1. CoPdNi₂ (P4/mmm, No. 123): GGA-PBEsol net spin moment 0.9 μ_B/atom
2. AlGa₃N₃As (Cm, No. 8), same cell size and shape as AlGa₃N₃P: r²SCAN mean nearest-neighbor separation 1.992 angstrom, mean distance d_avg of the 4 nearest atoms from the As site 2.258 angstrom
3. ZrSSe (P3m1, No. 156), under an applied pressure of 4.5 GPa: r2SCAN+D3(BJ) volume 22 Å³/atom
4. PtAg₃Zn₄ (P4/mmm, No. 123): SevenNet-l3i5 (machine-learned potential) E_f -0.2 eV atom⁻¹
5. MgCd₃O₄ (Pmmm, No. 47): RPA@r2SCAN E_f -1.7 eV atom⁻¹
6. SmIr2Ge2 (I4/mmm): MACE-MPA-0 (machine-learned potential) volume 18 Å³/atom
7. CdHgSTe (Cm, No. 8), shear strain of +1.2% between the [010] and [001] directions: r²SCAN wavenumber of the lowest-lying optical phonon at the Brillouin zone centre (negative if imaginary) 18.78 cm-1
8. SrAs₂Se₂S₂ (P1, No. 1): r²SCAN ε∞ (isotropic average) 6.677, long-wavelength index of refraction (isotropic average) 2.584